Simulation summary

hexagonal Nb4WC2N3 [No. 187], substitutional Mo on the W site, on 1 of 4 sublattice sites by SCAN+rVV10 => density of states within about 0.4 eV of the Fermi level 0.327 states/eV per atom
rhombohedral Mg2InN [No. 166], neutral In vacancy defect, periodic cell with 28 atoms by HSE06 => density of states within about 0.4 eV of the Fermi level 0.213 states/eV per atom
In3Se2 [Fdd2], neutral Se interstitial, 30-atom cell by PBEsol => density of states within about 0.4 eV of the Fermi level 0.272 states/eV per atom
tetragonal Ti2Pd9Ge [No. 123], neutral Ge vacancy defect, periodic cell with 48 atoms by r2SCAN => density of states within about 0.4 eV of the Fermi level 0.422 states/eV per atom
tetragonal ScHfIr2 [No. 123], substitutional Ti on the Sc site, on 1 of 8 sublattice sites by PBEsol => density of states within about 0.4 eV of the Fermi level 0.608 states/eV per atom
monoclinic Pt4Ni3Ga [No. 12], neutral Ga vacancy defect, periodic cell with 32 atoms by PBEsol => density of states within about 0.4 eV of the Fermi level 1.267 states/eV per atom, spin polarisation near the Fermi level -31.27 %, net spin moment of the cell 10.78 μB, largest spin moment on one atom 0.720 μB
tetragonal Rh2PtNi [No. 123], substitutional Ir on the Pt site, on 1 of 8 sublattice sites by PBEsol => density of states within about 0.4 eV of the Fermi level 1.434 states/eV per atom, net spin moment of the cell 14.01 μB, largest spin moment on one atom 0.823 μB
NbWTi2C4 [C2/m] by SOGGA => density of states within about 0.4 eV of the Fermi level 0.348 states/eV per atom
Ni2InSn [Pmm2], Ag substituting for Ni (site 1 of 4), 1 in 12 by HSE06 (remark: doubtful: the average over energy may be far from the value at the Fermi level itself, and can even change the other way) => density of states within about 0.4 eV of the Fermi level 0.332 states/eV per atom
Pt2SSe3 [P3m1], Fe substituting for Pt (next to 3 S and 3 Se), 1 in 8 by r²SCAN+rVV10 => density of states within about 0.4 eV of the Fermi level 0.208 states/eV per atom, spin polarisation near the Fermi level -22.92 %, net spin moment of the cell 1.058 μB, largest spin moment on one atom 1.334 μB
HfZrAu2 [P4mm], neutral Au-on-Hf antisite, 32-atom cell by r2SCAN => density of states within about 0.4 eV of the Fermi level 0.554 states/eV per atom
tetragonal Sr2Zn3InAl4 [No. 115], neutral Al vacancy defect (site 2 of 3), periodic cell with 30 atoms by HISS => density of states within about 0.4 eV of the Fermi level 0.303 states/eV per atom
tetragonal MgLa14Bi [No. 123] by HSE12 => density of states within about 0.4 eV of the Fermi level 1.023 states/eV per atom
hexagonal LaZnIn [No. 186], substitutional Ge on the In site, on 1 of 8 sublattice sites by r2SCAN => density of states within about 0.4 eV of the Fermi level 0.400 states/eV per atom
rhombohedral Hf2Mn3Ga [No. 166], substitutional Sc on the Hf site, on 1 of 8 sublattice sites by HSE06 => density of states within about 0.4 eV of the Fermi level 0.536 states/eV per atom
orthorhombic Ti3Cu4Al [No. 25], substitutional Pd on the Cu site (site 3 of 3), on 1 of 16 sublattice sites by r²SCAN+rVV10 => density of states within about 0.4 eV of the Fermi level 0.641 states/eV per atom
rhombohedral IrRh [No. 166], substitutional Cu on the Ir site, on 1 of 16 sublattice sites by r2SCAN => density of states within about 0.4 eV of the Fermi level 1.076 states/eV per atom
orthorhombic HfTi3Ga2 [No. 26], neutral Ga vacancy defect (next to 1 Hf and 8 Ti), periodic cell with 24 atoms by r2SCAN => density of states within about 0.4 eV of the Fermi level 1.104 states/eV per atom
NbGe2 [P3212], W substituting for Nb, 1 in 9 by PBEsol => density of states within about 0.4 eV of the Fermi level 0.358 states/eV per atom
Hf5Zr2N7 [I4/mmm] by r²SCAN+SOC => density of states within about 0.4 eV of the Fermi level 0.297 states/eV per atom
Ta5MoMn2Ga4C4 [Cm], close pair by PBEsol => density of states within about 0.4 eV of the Fermi level 0.485 states/eV per atom, spin polarisation near the Fermi level -5.58 %, net spin moment of the cell 4.31 μB, largest spin moment on one atom 1.139 μB
primitive tetragonal YRh4B4, substitutional Ag on the Rh site, with 12.5% silver by r2SCAN => density of states within about 0.4 eV of the Fermi level 0.366 states/eV per atom
Hf5Ta2C7 [P-1], neutral C vacancy (next to 5 Hf and 1 Ta), 28-atom cell by OFR2 => density of states within about 0.4 eV of the Fermi level 0.226 states/eV per atom
cubic ZrBi [No. 198], neutral N at an interstitial site, periodic cell with 32 atoms by r²SCAN+SOC => density of states within about 0.4 eV of the Fermi level 0.458 states/eV per atom
monoclinic PtTa2Te3Se3 [No. 8] by r²SCAN+rVV10 => density of states within about 0.4 eV of the Fermi level 0.217 states/eV per atom, energy of mixing from PtTa2Se6 and PtTa2Te6 in the C2/m structure 7.632 meV/atom
monoclinic Ti3WO8 [No. 3] by OFR2 => density of states within about 0.4 eV of the Fermi level 0.475 states/eV per atom, spin polarisation near the Fermi level 55.15 %, largest spin moment on one atom 0.906 μB
rhombohedral Ti3AlC [No. 166], substitutional Cr on the Al site, on 1 of 7 sublattice sites by r²SCAN+rVV10 => density of states within about 0.4 eV of the Fermi level 0.586 states/eV per atom
hexagonal TiMoB4 [No. 191], substitutional O on the B site, on 1 of 16 sublattice sites by HSEsol => density of states within about 0.4 eV of the Fermi level 0.236 states/eV per atom
orthorhombic Ca6Au5Cu [No. 65], neutral Au vacancy defect (site 3 of 3), periodic cell with 36 atoms by r²SCAN+SOC => density of states within about 0.4 eV of the Fermi level 0.575 states/eV per atom
CaPtGe [Imm2], Ni substituting for Pt, 1 in 8 by r²SCAN+SOC => density of states within about 0.4 eV of the Fermi level 0.387 states/eV per atom
trigonal IrGe4 [No. 152], substitutional Cr on the Ge site (site 1 of 3), on 1 of 24 sublattice sites by HSE06 => density of states within about 0.4 eV of the Fermi level 0.186 states/eV per atom, spin polarisation near the Fermi level 10.35 %, net spin moment of the cell 3.944 μB, largest spin moment on one atom 3.769 μB
Sr2Pt4CuAl3 [P-4m2], Ni substituting for Cu, 1 in 4 by BLYP => density of states within about 0.4 eV of the Fermi level 0.481 states/eV per atom